DFT results

Crystal	System	Method	Remark	Result
amorphous indium-gallium oxide (3:1 In:Ga)	In atom (bonded to 6 O; 3.21 Å from the defect) at an O vacancy (charge 0; the missing O was bonded to 1 In and 2 Ga; nearest metals Ga at 1.6 Å, Ga at 1.9 Å, In at 2.0 Å, Ga at 3.2 Å and In at 3.2 Å)	LAK on r²SCAN geometries	such values missed their lab check, which had only other elements; a learned potential made the glass	quadrupole coupling C_Q of ¹¹⁵In -264 MHz
a-SiO2 with an OH site density of 4.1 sites/nm²	reaction [C4H9O3P]H* + Ru(EtCp)(dmpd) → [C4H9O3P]Ru(EtCp)* + Hdmpd (Ru(EtCp)(dmpd) = (2,4-dimethylpentadienyl)(ethylcyclopentadienyl)ruthenium) at a full inhibitor layer of butylphosphonic acid (bound by BuPO3H2 + OH* → PC4H10O3* + H2O; 3.4 per nm²), 1.45 nm² cell, gas at 10 Pa	transition-state theory on HSE06-D3(BJ)//r²SCAN+rVV10	not checked against measurements; one patch of a glass that a learned potential made; the separated products may be too high; the slab has a lower form; with estimated vibrations	Arrhenius activation energy of desorption of the gaseous product (250 °C) 1.43 eV; log10 of the rate constant of desorption of the gaseous product in s⁻¹ (250 °C) 0.4